DFT results

compound	space group	theory	remark	result	experimental value
La6Cr6O17	C2	r2SCAN+U	-	maximum local magnetic moment 2.64 μ_B; saturation magnetic polarisation J_s 0.00 T	-
Co2ZnSi	P-6m2	r²SCAN	-	maximum local magnetic moment 1.06 μ_B; saturation magnetic polarisation J_s 0.00 T; magnitude of the spin polarisation of the Fermi-level density of states 0.00 %; energy of the lowest non-ferromagnetic order relative to the ferromagnetic state -11 meV per magnetic atom	-
Mn3Ni24Ge4Sb	Pm-3m	r²SCAN	-	maximum local magnetic moment 3.56 μ_B; saturation magnetic polarisation J_s 0.65 T; magnitude of the spin polarisation of the Fermi-level density of states 29 %; energy of the lowest non-ferromagnetic order relative to the ferromagnetic state 37 meV per magnetic atom	-
AlCr2Te4	P-3m1	r²SCAN	-	maximum local magnetic moment 3.93 μ_B; saturation magnetic polarisation J_s 0.42 T; magnitude of the spin polarisation of the Fermi-level density of states 100 %; energy of the lowest non-ferromagnetic order relative to the ferromagnetic state 55 meV per magnetic atom	-
Ti6Cr6Ge3SiSb2	P-6	r²SCAN	-	maximum local magnetic moment 2.53 μ_B; saturation magnetic polarisation J_s 0.44 T; magnitude of the spin polarisation of the Fermi-level density of states 16 %; energy of the lowest non-ferromagnetic order relative to the ferromagnetic state 127 meV per magnetic atom	-
CrPt	C2/m	r²SCAN	-	maximum local magnetic moment 3.29 μ_B; saturation magnetic polarisation J_s 0.00 T; magnitude of the spin polarisation of the Fermi-level density of states 0.00 %; energy of the lowest non-ferromagnetic order relative to the ferromagnetic state -501 meV per magnetic atom	CrPt (CuAuI type, P4/mmm): ordered moment = 2.24 μB (for Cr, 300 K, atomically ordered)
TiNb4Te2S6	P63/mmc	r²SCAN	-	maximum local magnetic moment 0.71 μ_B; saturation magnetic polarisation J_s 0.00 T; magnitude of the spin polarisation of the Fermi-level density of states 0.00 %; energy of the lowest non-ferromagnetic order relative to the ferromagnetic state -50.2 meV per magnetic atom	-
La2Ge	I4/mmm	r²SCAN	-	maximum local magnetic moment 0.13 μ_B; saturation magnetic polarisation J_s 0.06 T; magnitude of the spin polarisation of the Fermi-level density of states 8 %	-
LaAcCu2O6	R32	r2SCAN+U	-	maximum local magnetic moment 0.78 μ_B; saturation magnetic polarisation J_s 0.00 T; energy of the lowest non-ferromagnetic order relative to the ferromagnetic state -156 meV per magnetic atom	-
Sr3MnO5	Immm	r2SCAN+U	-	maximum local magnetic moment 2.57 μ_B; saturation magnetic polarisation J_s 0.00 T; energy of the lowest non-ferromagnetic order relative to the ferromagnetic state -44 meV per magnetic atom	-
orthorhombic gadolinium scandium oxide	-	r²SCAN	-	maximum local magnetic moment 6.85 μ_B; saturation magnetic polarisation J_s 0.00 T; energy of the lowest non-ferromagnetic order relative to the ferromagnetic state -1.6 meV per magnetic atom	-
Mn6Zn2CN	P4/mmm	r²SCAN	the magnetic order is undecided	maximum local magnetic moment 3.29 μ_B; saturation magnetic polarisation J_s 0.54 T; magnitude of the spin polarisation of the Fermi-level density of states 16 %; energy of the lowest non-ferromagnetic order relative to the ferromagnetic state -18 meV per magnetic atom	-
Fe2W2O9	R-3c	r2SCAN+U	-	maximum local magnetic moment 3.99 μ_B; saturation magnetic polarisation J_s 0.00 T; energy of the lowest non-ferromagnetic order relative to the ferromagnetic state -7 meV per magnetic atom	-
dimolybdenum pentoxide	P-1	r2SCAN+U	-	maximum local magnetic moment 1.50 μ_B; saturation magnetic polarisation J_s 0.00 T; energy of the lowest non-ferromagnetic order relative to the ferromagnetic state -5.3 meV per magnetic atom	-
Ni3HfO5	Pmn21	r2SCAN+U	-	maximum local magnetic moment 1.67 μ_B; saturation magnetic polarisation J_s 0.00 T; energy of the lowest non-ferromagnetic order relative to the ferromagnetic state -13 meV per magnetic atom	-
CrRuPt4	Pmmm	GGA-PBEsol	-	maximum local magnetic moment 2.15 μ_B; saturation magnetic polarisation J_s 0.00 T; magnitude of the spin polarisation of the Fermi-level density of states 0.00 %; energy of the lowest non-ferromagnetic order relative to the ferromagnetic state -177 meV per magnetic atom	-